formula	case	theory	remark	segregation energy E_seg, referenced to the lowest-energy site in bulk Ru (negative means segregation is favorable) [eV]
C atom in an interstitial site of the asymmetric 22° (10 -9 -1 7)/(5 -11 6 7) GB in hcp Ru	rank 2 among 101 sites, lowest MLIP energy first, solute density 0.84 nm⁻²	DFT (PBEsol)	not checked against measurements; the solute changed the boundary's structure; includes a gain of the host's own	-1.85